Computed values

Q: What does r2SCAN+SOC give for Au2 Pt3 Rh3 Zn4 (I4/mmm, tetragonal)?
A: The DOS within ~0.4 eV of EF is 0.648 states/eV per atom and the Pt₃AuZn₂–Rh₃AuZn₂ mixing energy (P4/mmm endmembers as reference) is -14.97 meV atom⁻¹.

Task: estimate the mBEEF result for ordered Mg₀.₇₅Cd₀.₂₅Ge₂ (R3̄m, rhombohedral).
Answer: DOS within ~0.4 eV of EF 0.228 states/eV per atom

Task: estimate the r²SCAN result for AlB2-type NbB2 (P6/mmm).
Answer: DOS within ~0.4 eV of EF 0.335 states/eV per atom, directionally averaged bare plasma frequency 8.624 eV, in-plane Drude plasma frequency 8.488 eV, free-carrier plasma energy in the c direction 8.889 eV, orientation-averaged ρλ product 6.038 10⁻¹⁶ Ω m² and resistivity–mean free path product in the basal plane 6.138 10⁻¹⁶ Ω m²

Task: estimate the HSE06 result for Co1 Ni7 Ti4 (P2/m, monoclinic).
Answer: DOS within ~0.4 eV of EF 0.592 states/eV per atom